Relaxed structures from a DFT study of these cases:
- HfCl4 adsorbed on a full inhibitor layer of diethyl disulfide (bound by Et2S2 → 2 C2H5S*; 2.7 per nm²) on bare Cu(111)
- the reaction [C2H5S]* + HfCl4 → Cl* + [C2H5S]HfCl3 at a full inhibitor layer of diethyl disulfide (bound by Et2S2 → 2 C2H5S*; 2.7 per nm²) on bare Cu(111)
- the reaction HfCl4 → HfCl3* + Cl* at a full inhibitor layer of diethyl disulfide (bound by Et2S2 → 2 C2H5S*; 2.7 per nm²) on bare Cu(111)
- HfCl4 adsorbed on a full inhibitor layer of diethyl disulfide (bound by Et2S2 → 2 C2H5S*; 2.7 per nm²), less one molecule per cell, on bare Cu(111)
- the reaction HfCl4 → HfCl3* + Cl* at a full inhibitor layer of diethyl disulfide (bound by Et2S2 → 2 C2H5S*; 2.7 per nm²), less one molecule per cell, on bare Cu(111)

They can include metastable forms and reference structures, such as a clean host or a free molecule. Learned potentials proposed many of the starting structures, and made any amorphous part.

A slab (C12Cl4Cu108H30HfS6), relaxed in r2SCAN+rVV10 with the first 54 atoms held:
161
Lattice="13.0813 0 0 -6.5407 11.3288 0 0 0 25" pbc="T T F"
Cu 2.907 0 6
Cu 7.267 0 6
Cu 11.628 0 6
Cu 0.727 1.259 6
Cu 5.087 1.259 6
Cu 9.448 1.259 6
Cu -1.454 2.518 6
Cu 2.907 2.518 6
Cu 7.267 2.518 6
Cu 0.727 3.776 6
Cu 5.087 3.776 6
Cu 9.448 3.776 6
Cu -1.454 5.035 6
Cu 2.907 5.035 6
Cu 7.267 5.035 6
Cu -3.634 6.294 6
Cu 0.727 6.294 6
Cu 5.087 6.294 6
Cu -1.454 7.553 6
Cu 2.907 7.553 6
Cu 7.267 7.553 6
Cu -3.634 8.811 6
Cu 0.727 8.811 6
Cu 5.087 8.811 6
Cu -5.814 10.07 6
Cu -1.453 10.07 6
Cu 2.907 10.07 6
Cu 1.454 0 8.056
Cu 5.814 0 8.056
Cu 10.174 0 8.056
Cu -0.727 1.259 8.056
Cu 3.634 1.259 8.056
Cu 7.994 1.259 8.056
Cu 1.454 2.518 8.056
Cu 5.814 2.518 8.056
Cu 10.174 2.518 8.056
Cu -0.727 3.776 8.056
Cu 3.634 3.776 8.056
Cu 7.994 3.776 8.056
Cu -2.907 5.035 8.056
Cu 1.454 5.035 8.056
Cu 5.814 5.035 8.056
Cu -0.727 6.294 8.056
Cu 3.634 6.294 8.056
Cu 7.994 6.294 8.056
Cu -2.907 7.553 8.056
Cu 1.454 7.553 8.056
Cu 5.814 7.553 8.056
Cu -5.087 8.811 8.056
Cu -0.727 8.811 8.056
Cu 3.634 8.811 8.056
Cu -2.907 10.07 8.056
Cu 1.454 10.07 8.056
Cu 5.814 10.07 8.056
Cu 2.18 1.242 10.092
Cu 10.892 1.239 10.086
Cu 6.549 1.265 10.106
Cu 0.017 2.507 10.106
Cu 4.352 2.498 10.101
Cu 8.724 2.492 10.144
Cu 6.546 3.749 10.085
Cu 2.172 3.754 10.092
Cu 10.871 3.763 10.103
Cu -0.001 5.026 10.092
Cu 4.348 5.042 10.1
Cu 8.729 5.034 10.118
Cu -2.185 6.293 10.098
Cu 2.157 6.292 10.097
Cu 6.517 6.273 10.107
Cu 4.337 7.524 10.086
Cu 8.72 7.526 10.086
Cu -2.175 8.802 10.11
Cu 2.172 8.801 10.079
Cu 6.548 8.803 10.066
Cu -4.373 10.063 10.128
Cu -0.006 10.067 10.129
Cu 4.334 10.079 10.08
Cu -2.194 11.318 10.095
Cu 2.17 11.32 10.149
Cu -0.011 7.534 10.171
Cu 6.517 11.314 10.15
Cu 5.075 8.799 12.007
Cu 0.711 1.228 12.143
Cu 5.084 1.293 12.105
Cu -1.436 2.508 12.06
Cu 2.934 2.531 12.127
Cu 5.072 3.804 12.084
Cu -1.464 5.016 12.07
Cu 2.917 5.02 12.097
Cu 7.243 5.041 12.1
Cu 2.919 7.505 12.14
Cu 7.241 7.536 12.085
Cu -3.682 8.792 12.106
Cu 7.321 0.046 12.174
Cu 9.495 1.252 12.194
Cu 7.238 2.558 12.214
Cu 0.718 3.733 12.158
Cu 9.482 3.794 12.203
Cu 0.741 6.284 12.211
Cu 5.082 6.297 12.226
Cu 9.416 6.3 12.195
Cu -1.445 7.577 12.211
Cu 0.739 8.816 12.156
Cu -1.52 10.044 12.154
Cu 2.912 10.033 12.159
Cu 7.229 10.004 12.21
Cu -3.667 11.283 12.15
Cu 5.091 11.292 12.225
S 5.809 0.073 13.866
Cl 2.234 1.349 14.016
S 0.721 4.939 14.04
S 8.355 3.221 14.073
S -2.515 6.848 14.06
S 2.194 8.772 14.073
S 10.56 0.528 14.188
H 7.733 5.542 14.44
H 3.018 4.247 14.459
H -3.441 9.049 14.534
H 11.4 2.723 14.588
Hf 4.667 9.359 14.638
Cl 5.257 6.971 14.763
H 4.844 2.018 14.928
H -0.466 1.489 14.995
C 7.616 4.623 15.021
C 2.286 4.831 15.026
H 0.018 9.119 15.008
Cl 6.922 10.076 15.042
C 11.57 1.777 15.11
H 6.549 4.417 15.117
H 2.663 5.849 15.124
H 8.588 7.745 15.093
C -3.459 8.088 15.059
C 5.505 1.231 15.291
H 6.487 1.656 15.508
C 0.985 8.96 15.483
H 0.553 6.894 15.895
H 1.3 9.878 15.981
H 3.947 0.042 16.195
H 9.366 4.927 16.244
H 1.634 3.175 16.251
C 2.005 4.194 16.372
C 8.296 4.751 16.369
C 0.98 7.761 16.4
C -2.865 8.216 16.446
H -1.847 8.605 16.4
C 4.907 0.485 16.464
C 11.148 1.863 16.56
H 10.086 2.1 16.643
H 1.98 7.524 16.762
H -0.969 11.023 16.814
H 1.265 4.768 16.932
H 7.865 5.592 16.919
Cl 3.989 9.509 16.908
H -1.365 2.66 17.046
H 8.162 3.846 16.966
H 2.925 4.159 16.961
H -2.84 7.251 16.956
H -3.47 8.905 17.04
H 11.34 0.928 17.087
H 4.74 1.181 17.291
H 0.356 7.987 17.27

A slab (C12Cu108H30S6), relaxed in r2SCAN+rVV10 with the first 54 atoms held:
156
Lattice="13.0813 0 0 -6.5407 11.3288 0 0 0 25" pbc="T T F"
Cu 2.907 0 6
Cu 7.267 0 6
Cu 11.628 0 6
Cu 0.727 1.259 6
Cu 5.087 1.259 6
Cu 9.448 1.259 6
Cu -1.454 2.518 6
Cu 2.907 2.518 6
Cu 7.267 2.518 6
Cu 0.727 3.776 6
Cu 5.087 3.776 6
Cu 9.448 3.776 6
Cu -1.454 5.035 6
Cu 2.907 5.035 6
Cu 7.267 5.035 6
Cu -3.634 6.294 6
Cu 0.727 6.294 6
Cu 5.087 6.294 6
Cu -1.454 7.553 6
Cu 2.907 7.553 6
Cu 7.267 7.553 6
Cu -3.634 8.811 6
Cu 0.727 8.811 6
Cu 5.087 8.811 6
Cu -5.814 10.07 6
Cu -1.453 10.07 6
Cu 2.907 10.07 6
Cu 1.454 0 8.056
Cu 5.814 0 8.056
Cu 10.174 0 8.056
Cu -0.727 1.259 8.056
Cu 3.634 1.259 8.056
Cu 7.994 1.259 8.056
Cu 1.454 2.518 8.056
Cu 5.814 2.518 8.056
Cu 10.174 2.518 8.056
Cu -0.727 3.776 8.056
Cu 3.634 3.776 8.056
Cu 7.994 3.776 8.056
Cu -2.907 5.035 8.056
Cu 1.454 5.035 8.056
Cu 5.814 5.035 8.056
Cu -0.727 6.294 8.056
Cu 3.634 6.294 8.056
Cu 7.994 6.294 8.056
Cu -2.907 7.553 8.056
Cu 1.454 7.553 8.056
Cu 5.814 7.553 8.056
Cu -5.087 8.811 8.056
Cu -0.727 8.811 8.056
Cu 3.634 8.811 8.056
Cu -2.907 10.07 8.056
Cu 1.454 10.07 8.056
Cu 5.814 10.07 8.056
Cu 2.171 1.245 10.071
Cu 10.89 1.234 10.087
Cu 6.545 1.262 10.119
Cu -0.002 2.521 10.12
Cu 4.362 2.489 10.094
Cu 8.712 2.502 10.135
Cu 2.158 3.767 10.085
Cu 6.536 3.76 10.077
Cu 10.873 3.751 10.122
Cu 0.005 5.034 10.094
Cu 4.344 5.025 10.073
Cu 8.728 5.037 10.117
Cu -2.184 6.295 10.098
Cu 2.169 6.303 10.114
Cu 6.547 6.262 10.088
Cu 4.354 7.546 10.082
Cu 8.721 7.53 10.085
Cu -2.172 8.815 10.127
Cu 2.167 8.796 10.103
Cu 6.533 8.802 10.074
Cu -4.36 10.045 10.085
Cu -0.012 10.066 10.122
Cu 4.347 10.07 10.125
Cu -2.187 11.313 10.084
Cu 6.521 11.318 10.096
Cu -0.016 7.542 10.172
Cu 2.165 11.319 10.155
Cu 0.758 1.229 12.109
Cu 5.038 1.252 12.135
Cu 2.901 2.479 12.097
Cu 11.631 2.48 12.117
Cu 5.037 3.761 12.092
Cu -1.455 5.009 12.064
Cu 2.927 4.989 12.091
Cu 7.237 5.02 12.125
Cu 5.112 6.244 12.102
Cu 7.233 7.534 12.096
Cu -3.69 8.811 12.111
Cu 5.134 8.777 12.114
Cu 7.274 10.035 12.115
Cu -3.689 11.316 12.105
Cu 7.276 0.062 12.195
Cu 9.451 1.272 12.171
Cu 7.191 2.544 12.185
Cu 0.742 3.705 12.214
Cu 9.469 3.819 12.2
Cu 0.744 6.292 12.192
Cu 9.398 6.312 12.188
Cu 3.019 7.478 12.154
Cu -1.473 7.576 12.209
Cu 0.668 8.838 12.157
Cu 2.927 10.033 12.167
Cu -1.552 10.089 12.2
Cu 5.174 11.295 12.197
S 2.147 8.714 13.856
S 10.694 0.81 14.008
S 8.162 3.435 14.031
S 0.621 5.003 14.044
S -0.577 11.062 14.015
S -2.613 6.948 14.063
H 4.832 1.878 14.423
H 2.988 5.405 14.461
H 7.521 5.751 14.469
H 11.162 3.113 14.637
H -3.416 9.192 14.558
H 2.654 2.91 14.723
H -0.538 2.05 14.945
C 11.461 2.144 15.043
C 7.433 4.817 15.032
C 5.268 1.1 15.06
C 2.169 4.985 15.056
H -4.551 7.945 15.098
C -3.496 8.227 15.07
H 6.37 4.593 15.155
H 1.981 10.585 15.322
H 3.396 0.118 15.485
C 2.345 9.569 15.482
H 6.137 1.533 15.564
C 2.496 3.598 15.561
H 3.417 9.607 15.674
H 1.969 5.677 15.877
C 4.248 0.538 16.026
H 1.688 3.199 16.179
H 3.411 3.622 16.159
H 9.226 5.106 16.188
H 0.518 8.762 16.285
C 8.165 4.911 16.356
H -1.837 8.594 16.395
C 10.995 1.987 16.476
H 9.908 2.068 16.536
C -2.884 8.292 16.455
C 1.57 8.845 16.561
H -1.855 11.079 16.64
H 3.877 1.325 16.688
H 1.963 7.842 16.725
H 11.293 1.019 16.884
H 8.071 3.985 16.926
H 7.753 5.728 16.956
H -2.929 7.322 16.952
H 11.433 2.776 17.094
H -3.419 9.021 17.068
H 1.64 9.399 17.501
